DFT results

We ran HSE06 on r²SCAN geometries on an O atom (bonded to 1 Ga and 2 Zn; 3.05 Å from the defect) at interstitial H (charge +1; as a hydroxyl; nearest metals Ga at 2.4 Å, In at 2.7 Å, Ga at 2.8 Å, Zn at 2.9 Å and In at 3.5 Å) in low-density non-crystalline InGaZnO<sub>4</sub> (mass density 5.53 g/cm³) (remark: such values missed their lab check; a learned potential made the glass) and found that its quadrupole coupling C_Q of ¹⁷O is 5.81 MHz.